{"compound": "PF₂* on tetragonal MoSi₂(110) (Mo/Si termination)", "method": "rev-vdW-DF2", "remark": "some starts fell apart, so it may be short-lived", "nearest-neighbour P_ads–Si_surf distance [Å]": 2.25, "nearest-neighbour P_ads–Mo_surf distance [Å]": 2.37, "maximum F-P bond length within the adsorbate [Å]": 1.62}